| crystal | symmetry | system | theory | result |
|---|---|---|---|---|
| PtAu2Sn3 | R-3c | In dopant on a Sn site, 1 out of 12 | SOGGA | density of states N(E) averaged over approximately EF ± 0.4 eV 0.395 states/eV per atom |
| Fe3Al2Si | P63/mmc | - | PBEsol | density of states N(E) averaged over approximately EF ± 0.4 eV 0.620 states/eV per atom; spin polarisation in the vicinity of the Fermi level -34.95 %; GH 94.76 GPa; Hill-averaged Young's modulus 243.6 GPa; second-order elastic constant C11 335.2 GPa; second-order elastic constant C12 122.6 GPa |
| NiPtSi4 | P4/mmm | - | LDA | density of states N(E) averaged over approximately EF ± 0.4 eV 0.302 states/eV per atom |
| Mo2Al2B7C | P1 | middle pair | SG4 | density of states N(E) averaged over approximately EF ± 0.4 eV 0.269 states/eV per atom |
| NiAs-type niobium monosulfide | P63/mmc | Cl dopant on a S site, 1 out of 18 | rev-vdW-DF2 | density of states N(E) averaged over approximately EF ± 0.4 eV 0.641 states/eV per atom |
| L12 TaRh3 | - | - | MS-PBEl | density of states N(E) averaged over approximately EF ± 0.4 eV 0.499 states/eV per atom |
| CaMnIn4Se8 | R3m | S substituting for Se (next to 4 In), 1 in 16 | r2SCAN | density of states N(E) averaged over approximately EF ± 0.4 eV 0.118 states/eV per atom; spin polarisation in the vicinity of the Fermi level 90.05 %; cell spin magnetic moment 9.91 μ_B; maximum spin magnetic moment on a single atom 4.483 μ_B |
| Mg3Pd4Al2 | P-3m1 | Ni substituting for Pd (8-fold site), 1 in 16 | PBEsol | density of states N(E) averaged over approximately EF ± 0.4 eV 0.381 states/eV per atom |